Computed values

Calculations on WC-type NbN (P$\bar{6}$m2) with AM05 yield a density of states within about 0.2 eV of the Fermi level of 0.125 states/eV per atom.
With DFT-HSE06, we obtain for Ca2Zr2PbGeO10 (P1) a calculated band gap of 3.78 eV.